Calculated properties

A silicon dopant on a boron site in In<sub>2</sub>BNP<sub>2</sub> [P3m1, no. 156] (1 in 4) was studied in r2SCAN, where its density of states within about 0.4 eV of the Fermi energy equals 0.146 states/eV per atom. A zinc dopant on a thallium site in PdAgTl<sub>2</sub>Cl<sub>6</sub> [Fm-3m, no. 225] (1 in 8) was studied in PET-OMAD-S (machine-learned potential), where its ΔE<sub>sub</sub> equals 2.62 eV. Within rev-vdW-DF2, Sn<sub>2</sub>PtS<sub>2</sub>Se<sub>4</sub> [Cm, no. 8] is found to have a CBM effective mass of 0.34 m0. Within HSE06, a silver dopant on a magnesium site in CaTi2O4-type MgAl<sub>2</sub>O<sub>4</sub> (1 in 10) is found to have a ΔE<sub>sub</sub> of 7.11 eV. Zr substituting for Ca in Ca2Pd3AuAl4 [P-4m2] (1 in 8) was studied in PBEsol, where its ΔE<sub>sub</sub> equals 0.63 eV. A (001)-oriented surface of ordered PbS<sub>0.8</sub>Se<sub>0.2</sub> [I4/m, no. 87] (11.9 Å film) was studied in HSE12, where its VBM depth below vacuum equals 5.12 eV. Within PBEsol, C substituting for N in HfMoN [P3m1] (1 in 9) is found to have a density of states within about 0.4 eV of the Fermi energy of 0.346 states/eV per atom. A neutral N interstitial in HfRh2Ga [P4/mmm] (32-atom cell) was studied in r²SCAN+SOC, where its density of states within about 0.4 eV of the Fermi energy equals 0.380 states/eV per atom. Ta<sub>3</sub>Mn [Pm-3n, no. 223] was studied in r2SCAN, where its density of states within about 0.4 eV of the Fermi energy equals 1.001 states/eV per atom. Fe2Co3 [R-3m] was studied in MEAM (force field) (remark: not the ground state), where its V/N equals 11.3 Å3/atom. Within LDA, a cadmium dopant on an indium site in Rh<sub>7</sub>In [Fm-3m, no. 225] (1 in 4) (remark: doubtful: it includes the strain energy of another functional's geometry) is found to have a ΔE<sub>sub</sub> of 0.94 eV. Within PET-MAD-S 1.6 (machine-learned potential), a (100)-oriented surface of HfPd<sub>4</sub>Au<sub>4</sub> [I4/mmm, no. 139] (8.6 Å film) is found to have a specific surface energy of 1.54 J m⁻².